First-principles data

With DFT-r2SCAN, we obtain for Mn3FeSnSb (space group Pmm2) a FM stabilisation energy with both spin configurations on a common structure of -19.0 meV per magnetic atom, a change in ferromagnetic stabilization energy per 1% increase in volume of -0.12 meV per magnetic atom, a (V_↑↑ − V_↑↓)/V_↑↓ of -0.09 % and a moment magnitude with parallel spin alignment relative to that with antiparallel alignment of 1.01. With DFT-r2SCAN, we obtain for ThCoRuB2 (space group C2/c) a density of 10.04 g/cm3, an E_coh of 6.40 eV per atom and a DOS at the Fermi level of 0.44 per eV per atom. Calculations on (H₃O)Cl₃ (space group R3m, no. 160) with r2SCAN+D4 yield a theoretical Eg of 3.05 eV. With r2SCAN+U, we obtain for SrLaCoMnO₆ (space group Cm, no. 8) a maximum local moment m_max of 2.91 μB, a net magnetization of 0.00 T and an E(lowest non-FM order) − E(FM) of -1 meV per magnetic atom. With DFT-r2SCAN, we obtain for Cr₂TiS₄ (space group Cm, no. 8) an average potential for lithium uptake down to 0.05 V of 1.19 V, a gravimetric Li capacity (0.05 V lower cut-off) of 765 mAh/g and a volume change on Li uptake down to 0.05 V of 90 %. Calculations on KBe₂H₅ (space group P321, no. 150) with DFT-r2SCAN yield a V/N of 11.3 Å3/atom. Calculations on LiCo₄GaSe₆ (space group P6₃, no. 173) with DFT-r2SCAN yield a density of 4.95 g/cm3, an E_hull (compound itself excluded from the hull) of 21 meV atom⁻¹ and an E_coh of 3.74 eV per atom. With DFT-r2SCAN, we obtain for rorisite (calcium fluorochloride) (space group P4/nmm, no. 129) a magnetic moment of 0.00 μ_B/atom.